formula; space group; experiment; theory; result
CaCu5-type LaCo5; -; saturation moment per atom = 1.18 μB (CaCu5 type, 4.2 K); PBE; magnetization M 1.15 μB/atom
HfZr3Se8; No. 47; -; PBE; atomic volume 23.6 Å³ per atom